DFT results

crystal  case  method  remark  total binding energy with respect to 2 isolated F atoms (positive = stable), with the charge state held at +1 [eV]  total binding energy with respect to 2 isolated F atoms (positive = stable), with the charge state held at 0 [eV]  total binding energy with respect to 2 isolated F atoms (positive = stable), with the charge state held at -1 [eV]  binding energy relative to 2 free F atoms (positive if bound), Fermi level at the VBM of In0.5Ga0.5As [eV]  energy to remove 2 F atoms to the free-atom limit, Fermi level at the In0.5Ga0.5As midgap [eV]  binding energy w.r.t. 2 gas-phase F atoms (positive when bound), Fermi level at the conduction band edge of In0.5Ga0.5As [eV]
As vacancy complexed with 2 F near the Al2O3/As-terminated In0.5Ga0.5As(001) heterointerface  depth 1.1 Å in the In0.5Ga0.5As, upper As-terminated (001) face against Al2O3, interface 1  HSE06  one site in one model; not checked against measurements  10.89  10.81  11.23  10.55  10.89  10.89